First-principles data

At the r²SCAN+rVV10 level, GaMe3 adsorbed on bare Re(0001) (coverage 0.95 per nm², intact) (remark: at best metastable, as a reacted form is lower in r2SCAN+rVV10) shows a net Bader charge on the adsorbate of -0.26 e and a work function change on adsorption of -0.73 eV.
According to DFT-r2SCAN, an In atom (bonded to 6 O; 3.77 Å from the defect) at an O vacancy with one H 2.1 Å away (charge -1; as H on metal; the missing O was bonded to 3 In; the metals nearest to the vacant site are In at 1.6 Å, In at 1.8 Å, In at 2.1 Å, In at 3.6 Å and In at 3.8 Å) in glassy In2O3 (remark: not checked against measurements; a learned potential made the glass; it may ionize in a larger cell; metals trap two of the electrons, and in HSE06 such forms are almost never as stable as charge +1; without the cell's charged background, about 0.2 eV higher per unit of positive charge; with the core hole its sign may differ) has an initial-state In 1s binding-energy shift (relative to its element's mean in the defect-free film) of 0.07 eV and an initial-state In 1s binding-energy shift (relative to the same atom without the defect) of 0.02 eV.
At the RPBE//rev-vdW-DF2 level, the formation of IrCl(CO)2* and CO* from IrCl(CO)3* on the Al/Ir-terminated (110) facet of IrAl already carrying 15.6 Ir adatoms per nm² (slab area 1.02 × 10⁻¹⁴ cm² per cell) (remark: it may split as it lands; the barrier may be far too high, as the path may not begin at the reactant's lowest pose) shows an activation barrier from the adsorbed reactant of 0.46 eV.
At the optB86b-vdW on r²SCAN geometries level, Zn solute in Os (space group No. 194) (remark: the same calculation in r2SCAN missed its lab check on differences between solutes) shows an equilibrium activation energy of diffusion by vacancies, from its most stable site of 5.80 eV.
According to r²SCAN+rVV10, a PbZr0.5Ti0.5O3(001) thin-film capacitor (polar tetragonal P4mm phase) with O-terminated IrO2(101) electrodes at zero bias (short circuit) (11 cation planes thick, ending in (Zr,Ti)O2, ordered alloy, rutile IrO2 strained to fit the film, abrupt single-domain model, at the interface that the polarization points away from) (remark: not checked against measurements; the electrode is strained by up to 5.9%; an electrode reconstructed; the film reconstructed here) has a distance from the film's outermost cations to the electrode's first plane of 1.85 Å, a buckling of the electrode's first plane of 0.26 Å, a Bader charge of the nearer half of the electrode of 0.41 e/nm², a mean Bader charge of the film's outermost O of -1.12 e and a greatest height of the film's O beyond its outermost cations of 1.17 Å.
According to LAK + Landauer transport, Zn at the (11-21)[1-100] symmetric tilt grain boundary in hcp Ru (substitutional at Ru site, 4.77 solute atoms/nm²) (remark: the same calculation in r2SCAN missed its lab check on pure metals' clean boundaries; the solute changed the boundary's structure; may not be converged) has a specific resistance added to the clean boundary's of 0.229 fΩ m², a specific resistance of 0.626 fΩ m², a mean electron reflection probability of 49.6 % and a Landauer conductance per area of 0.7926 ×10¹⁵ S/m².
At the LC-ωPBE-D3(BJ)/SMD//B3LYP-D4 level, aqueous F⁻/NH4⁺ cleavage of the Ge–Ge bond in Ge(GeH3)2(OH)–GeH3, a cluster model for germanium (3 additional explicit water molecules, 1 M preassociated etchant, direct pathway without adduct formation) (remark: this method missed its lab check) shows a Gibbs energy of the reactant complex relative to the separated reactants (25 °C) of 24.4 kJ/mol, a Gibbs energy of the intermediate relative to the separated reactants (with the bond broken and a new group on the center, 25 °C) of 131.5 kJ/mol, a Gibbs energy of the second transition state relative to the separated reactants (H transfer, 25 °C) of 142.2 kJ/mol and a Gibbs energy of the product complex relative to the separated reactants (25 °C) of 40.9 kJ/mol.
At the DD-PBE0 on HSE06 geometries level, a Zn-on-Ga antisite defect complexed with a Li-for-Zn substitution (Zn_Ga–Li_Zn) in InGaZnO4 (space group No. 10) (Ga and Zn ordered in rows, charge -1, spin 1/2, about C1 symmetry, nucleus: Zn with 5 O at 1.98 to 2.24 Å, part of the defect, 2.01 Å from the atom with the most spin) (remark: the isotropic part lacks core polarization) shows an isotropic ⁶⁷Zn hyperfine coupling a of -15.1 MHz and an axial ⁶⁷Zn hyperfine coupling b (A∥ = a + 2b) of -0.63 MHz.
At the DFT-PBEsol level, Ti diffusion along the Cu(111)/Ta-terminated WC-type TaN(0001) coincidence interface (4:3 surface unit cells, twist angle 30°, in-plane strain in TaN of -0.6% and -0.6%) (remark: the same calculation in r2SCAN missed its lab check; an idealized interface) shows an activation energy including any defect formation (along [-101]) of 1.30 eV, an activation energy including any defect formation (along [1-21]) of 1.30 eV, an activation energy in the easiest direction minus the bulk's of -0.67 eV and an activation energy in the easiest direction minus the bulk's, plus the segregation energy of -0.92 eV.
According to PBEsol ΔSCF on r²SCAN+rVV10 geometries, a surface O atom (bonded to 2 Si, and to Al of the adsorbate; 0.6 Å below the adsorbate-free surface's top heavy atom) beside intact adsorbed AlCl3 on amorphous SiO2 surface with F at an areal density of 4.1 atoms/nm² (coverage 0.69 × 10¹⁴ cm⁻²) (remark: its lab check passed, but had no case like this; one small patch, and a learned potential made the glass; the surface is metastable, as it has a lower form) has a core-level O 1s binding energy (from the vacuum level of the adsorbate-free surface, calibrated to one measured line) of 539.86 eV and a core-level O 1s binding-energy shift (relative to the substrate's own line) of 1.09 eV.
According to DFT-HSE06, Pt on Ti's site in rutile TiO2 (space group P42/mnm) (net spin 1 μB at charge -1 and 0 μB at charge -2) (remark: the spin is unsure; depends on the cell's size; the host also self-traps holes; such energies were too low in their lab check) has a vertical emission energy if radiative (hole capture at charge -2) of 2.67 eV.
According to r²SCAN with HSE06 band edges, a Hf-for-Al substitution (Hf_Al) in Ga7AlAs8 (space group No. 216) (atomically ordered alloy) (remark: such peaks were too low in GaN; this method missed its lab check on levels) has an emission peak if radiative (hole capture at charge 0) of 1.24 eV.